DFT results

* K₂SnTeSe₂ (space group P1̄, #2): r2SCAN+rVV10 mean Bader basin volume V_Bader of K 22.9 Å3, mean Bader basin volume V_Bader of Sn 23.3 Å3, mean Bader basin volume V_Bader of Te 46.0 Å3, mean Bader basin volume V_Bader of Se 45.8 Å3
* FrCs₈ (space group I4/mmm, #139): DFT-r2SCAN mean Bader basin volume V_Bader of Fr 164.6 Å3, mean Bader basin volume V_Bader of Cs 117.6 Å3
* CsZnUTe₃ (space group Cmcm, #63): r2SCAN+rVV10 mean Bader basin volume V_Bader of Cs 39.5 Å3, mean Bader basin volume V_Bader of Zn 16.9 Å3, mean Bader basin volume V_Bader of U 24.0 Å3, mean Bader basin volume V_Bader of Te 47.6 Å3
* AgNpBr₆ (space group C2/m, #12): r2SCAN+rVV10 mean Bader basin volume V_Bader of Ag 18.3 Å3, mean Bader basin volume V_Bader of Np 19.1 Å3, mean Bader basin volume V_Bader of Br 35.6 Å3
* Fe2Co4Zn2C (space group I4/mmm): DFT-r2SCAN mean Bader basin volume V_Bader of Fe 10.7 Å3, mean Bader basin volume V_Bader of Co 11.5 Å3, mean Bader basin volume V_Bader of Zn 11.7 Å3, mean Bader basin volume V_Bader of C 8.5 Å3
* RbNa2BiI6 (space group R3): r2SCAN+rVV10 mean Bader basin volume V_Bader of Rb 30.0 Å3, mean Bader basin volume V_Bader of Na 10.3 Å3, mean Bader basin volume V_Bader of Bi 25.0 Å3, mean Bader basin volume V_Bader of I 55.7 Å3
* Mo3RuB3 (space group Cmcm): DFT-r2SCAN mean Bader basin volume V_Bader of Mo 12.7 Å3, mean Bader basin volume V_Bader of Ru 14.2 Å3, mean Bader basin volume V_Bader of B 8.0 Å3
* Ba₆Au₅Sb (space group Immm, #71): DFT-r2SCAN mean Bader basin volume V_Bader of Ba 27.8 Å3, mean Bader basin volume V_Bader of Au 37.0 Å3, mean Bader basin volume V_Bader of Sb 44.1 Å3
* Sr₂MgMoO₆ (space group I4/m, #87): DFT-r2SCAN mean Bader basin volume V_Bader of Sr 15.8 Å3, mean Bader basin volume V_Bader of Mg 4.4 Å3, mean Bader basin volume V_Bader of Mo 8.2 Å3, mean Bader basin volume V_Bader of O 13.1 Å3
* NaSeO₂Cl (space group P2₁/m, #11): DFT-r2SCAN mean Bader basin volume V_Bader of Na 8.8 Å3, mean Bader basin volume V_Bader of Se 13.7 Å3, mean Bader basin volume V_Bader of Cl 33.0 Å3, mean Bader basin volume V_Bader of O 14.7 Å3
* GdY2Mg3HgAl2 (space group Amm2): DFT-r2SCAN mean Bader basin volume V_Bader of Gd 21.6 Å3, mean Bader basin volume V_Bader of Y 18.9 Å3, mean Bader basin volume V_Bader of Mg 8.5 Å3, mean Bader basin volume V_Bader of Hg 47.5 Å3, mean Bader basin volume V_Bader of Al 41.6 Å3
* CrTeSe₄ (space group P2/m, #10): r2SCAN+rVV10 mean Bader basin volume V_Bader of Cr 10.6 Å3, mean Bader basin volume V_Bader of Te 21.0 Å3, mean Bader basin volume V_Bader of Se 28.0 Å3
* RbAu₂P (space group Cmcm, #63): r2SCAN+rVV10 mean Bader basin volume V_Bader of Rb 27.4 Å3, mean Bader basin volume V_Bader of Au 32.3 Å3, mean Bader basin volume V_Bader of P 20.9 Å3
* CrPd₁₄Au (space group P4/mmm, #123): DFT-r2SCAN mean Bader basin volume V_Bader of Cr 10.7 Å3, mean Bader basin volume V_Bader of Pd 15.2 Å3, mean Bader basin volume V_Bader of Au 16.8 Å3
* CsRbBr₂ (space group P4/mmm, #123): r2SCAN+rVV10 mean Bader basin volume V_Bader of Cs 39.5 Å3, mean Bader basin volume V_Bader of Rb 31.5 Å3, mean Bader basin volume V_Bader of Br 49.2 Å3
* CaMg₃In₇ (space group Cmcm, #63): DFT-r2SCAN mean Bader basin volume V_Bader of Ca 14.9 Å3, mean Bader basin volume V_Bader of Mg 8.8 Å3, mean Bader basin volume V_Bader of In 33.3 Å3